10-µm-thick diamond-cubic carbon drift layer doped at 2×10¹⁵ cm⁻³
functional: VASP (PBE)
breakdown voltage V_B: 2080 V
electron drift speed at breakdown: 1.68 10⁷ cm/s
minimum hole energy for impact ionisation: 6.28 eV